Simulation summary

According to r2SCAN meta-GGA, spinel FeRh2S4 has an enthalpy of formation of -0.48 eV atom⁻¹.
At the OFR2 level, a Co atom occupying a Rh lattice site (Co_Rh) in hexagonal IrMg4RhSn2 in P-6m2, #187 (1 of 4 replaced) (remark: doubtful: it includes the strain energy of another functional's geometry) shows an energy of substitution of 1.35 eV.
According to DFT (PBEsol), a neutral Al-on-Ga antisite (Al_Ga) (site 2 of 3) in triclinic AlAs7Ga3In3 in P1, #1 (pure-element reservoirs, 28-atom supercell) has a ΔE_f of -0.26 eV.
At the r2SCAN meta-GGA level, an Ag atom occupying a Fe lattice site (Ag_Fe) in L12 Fe3Ga in Pm-3m, #221 (1 of 24 replaced) shows an a-axis length of 3.667 Å, a mean dopant–neighbour distance over the 12 closest atoms of 2.650 Å and a volumetric strain based on volume per atom of 2.076 %.
At the r2SCAN meta-GGA level, a Cd atom occupying an In lattice site (Cd_In) (site 2 of 2) in orthorhombic In2N7Sc2Y3 in Imm2, #44 (1 of 4 replaced) shows an energy of substitution of 1.95 eV.
At the DFT (PBEsol) level, Hg substituting for In in a sheet of InSbO3 (1 in 6) shows a work function φ of 5.35 eV.
At the HSE06 hybrid DFT level, Lu2S3O in Cm shows a theoretical electronic band gap of 3.26 eV.
According to HSE06 hybrid DFT, an orthorhombic CMoN2Nb3(100) slab in Immm, #71 (10.9-Å-thick slab) (remark: doubtful: it includes the strain energy of another functional's geometry) has a γ_surf of 1.75 J/m2.
According to r2SCAN meta-GGA, the (010) surface of Ba4SiCl4 in C2/m (9.3 Å film) has a theoretical electronic band gap of 0.69 eV.
According to r2SCAN meta-GGA, Pd3CuSe6 in R3 has an a-axis length of 6.433 Å and a c-axis lattice parameter of 16.76 Å.
According to DFT (PBEsol), a cubic MoNb2V(110) slab in Fm-3m, #225 (6.7-Å-thick slab) has a work function φ of 4.71 eV.
At the SG4 level, a Si atom occupying an Al lattice site (Si_Al) in orthorhombic AlPdPt in Pnma, #62 (1 of 8 replaced) shows an energy of substitution of 0.38 eV.